Calculated properties

Within B2GP-PLYP-D3(BJ)//ωB97X-D3(BJ), the O2CH⁻ + Co(O2CH) fragmentation channel in DEA to gaseous Co(O2CH)2 (remark: not checked against measurements; spin-contaminated; an electronic state is unsure) is found to have a thermochemical threshold energy at 0 K of 1.76 eV.
Within PBE0-D3(BJ)//ωB97X-D3(BJ), the gas-phase dissociative electron attachment e⁻ + SnMe3(CH2SiMe3) → SnMe2(CH2SiMe3) + CH3⁻ (remark: not checked against measurements) is found to have a thermochemical threshold energy at 0 K of 2.95 eV.
electron-impact dissociative attachment of NOI gas forming NI and O⁻ was studied in r2SCAN-D4//ωB97X-D3(BJ) (remark: not checked against measurements), where its thermochemical threshold energy at 0 K equals 4.09 eV.
the gas-phase dissociative electron attachment e⁻ + Sn(NHMe)4 → Sn(NHMe)3⁻ + NHMe was studied in B2GP-PLYP-D3(BJ)//ωB97X-D3(BJ) (remark: not checked against measurements), where its thermochemical threshold energy at 0 K equals 0.72 eV.
the gas-phase ion-pair formation e⁻ + Se(tBu)Cl → Se(tBu)⁺ + Cl⁻ + e⁻ was studied in CCSD(T)//ωB97X-D3(BJ) (remark: not checked against measurements), where its thermochemical threshold energy at 0 K equals 7.62 eV.
Within PBE0-D3(BJ)//ωB97X-D3(BJ), the gas-phase dissociative ionization e⁻ + HfH2Cl → HfHCl⁺ + H + 2 e⁻ (remark: not checked against measurements) is found to have a thermochemical threshold energy at 0 K of 10.23 eV.
the gas-phase dissociative ionization e⁻ + SiMeF2 → SiF2⁺ + CH3 + 2 e⁻ was studied in r2SCAN-D4//ωB97X-D3(BJ) (remark: not checked against measurements), where its thermochemical threshold energy at 0 K equals 12.38 eV.
Within PBE0-D3(BJ)//ωB97X-D3(BJ), the gas-phase dissociative ionization e⁻ + Ga(OMe)3 → Ga(OMe)2⁺ + OCH3 + 2 e⁻ (remark: not checked against measurements) is found to have a thermochemical threshold energy at 0 K of 10.89 eV.
Within B2GP-PLYP-D3(BJ)//ωB97X-D3(BJ), the gas-phase dissociative electron attachment e⁻ + GaClI → GaI⁻ + Cl (remark: not checked against measurements) is found to have a thermochemical threshold energy at 0 K of 1.72 eV.
Within ωB97M-V//ωB97X-D3(BJ), the RuI2⁻ + CO channel of dissociative attachment to RuI2(CO) in the gas phase (remark: not checked against measurements) is found to have a thermochemical threshold energy at 0 K of -1.76 eV.
the gas-phase ion-pair formation e⁻ + PMe2(iPr) → PMe(iPr)⁺ + CH3⁻ + e⁻ was studied in CCSD(T)//ωB97X-D3(BJ) (remark: not checked against measurements), where its thermochemical threshold energy at 0 K equals 10.50 eV.
e + AsH2(SiH3) → SiH3 + AsH2+ + 2e (dissociative ionization, gas phase) was studied in ωB97M-V//ωB97X-D3(BJ) (remark: not checked against measurements), where its thermochemical threshold energy at 0 K equals 12.07 eV.
the gas-phase dissociative electron attachment e⁻ + AlEtCl2 → AlEtCl⁻ + Cl was studied in CCSD(T)//ωB97X-D3(BJ) (remark: not checked against measurements), where its thermochemical threshold energy at 0 K equals 3.49 eV.
Within r2SCAN-D4//ωB97X-D3(BJ), e + Mo(CO)5(PF3) → PF3 + Mo(CO)5+ + 2e (dissociative ionization, gas phase) (remark: not checked against measurements) is found to have a thermochemical threshold energy at 0 K of 10.08 eV.
Within B2GP-PLYP-D3(BJ)//ωB97X-D3(BJ), the SiH3⁺ + SiF + 2e⁻ fragmentation channel of gas-phase Si(SiH3)F under electron impact (remark: not checked against measurements) is found to have a thermochemical threshold energy at 0 K of 10.36 eV.
the gas-phase dissociative electron attachment e⁻ + ZnMeF → ZnF + CH3⁻ was studied in ωB97M-V//ωB97X-D3(BJ) (remark: not checked against measurements), where its thermochemical threshold energy at 0 K equals 3.23 eV.
Within PBE0-D3(BJ)//ωB97X-D3(BJ), gas-phase ion-pair production with cation rearrangement (e⁻ + CH2FCHF2 → CHF2CH2⁺ + F⁻ + e⁻) (parent molecule: 1,1,2-trifluoroethane) (remark: not checked against measurements) is found to have a thermochemical threshold energy at 0 K of 8.95 eV.
Within r2SCAN-D4//ωB97X-D3(BJ), the gas-phase ion-pair formation e⁻ + GeH2(NH2) → GeH2⁺ (as loosely held pieces) + NH2⁻ + e⁻ (remark: not checked against measurements) is found to have a thermochemical threshold energy at 0 K of 11.01 eV.
Within B2GP-PLYP-D3(BJ)//ωB97X-D3(BJ), the gas-phase electron-impact dissociative ionization e + SnHCl3 → SnHCl2⁺ + Cl + 2e (remark: not checked against measurements) is found to have a thermochemical threshold energy at 0 K of 11.90 eV.
RhCl(g) + e⁻ → Rh(g) + Cl⁻(g) was studied in CCSD(T)//ωB97X-D3(BJ) (remark: not checked against measurements; a ground state's spin is unsure; an atom's spin-orbit lowering may be too small), where its thermochemical threshold energy at 0 K equals -0.06 eV.
the gas-phase electron-impact dissociative ionization e + MoClBr4 → MoClBr3⁺ + Br + 2e was studied in ωB97M-V//ωB97X-D3(BJ) (remark: not checked against measurements), where its thermochemical threshold energy at 0 K equals 9.68 eV.
the gas-phase dissociative ionization e⁻ + IrH(chd) → IrH⁺ + chd + 2 e⁻ (chd: 1,3-cyclohexadiene) was studied in B2GP-PLYP-D3(BJ)//ωB97X-D3(BJ) (remark: not checked against measurements), where its thermochemical threshold energy at 0 K equals 12.18 eV.
Within CCSD(T)//ωB97X-D3(BJ), electron-impact dissociative attachment of SnF2I gas forming SnFI and F⁻ (remark: not checked against measurements) is found to have a thermochemical threshold energy at 0 K of -0.38 eV.
electron-impact dissociative attachment of HfCl4 gas forming HfCl3 and Cl⁻ was studied in r2SCAN-D4//ωB97X-D3(BJ) (remark: not checked against measurements), where its thermochemical threshold energy at 0 K equals 1.67 eV.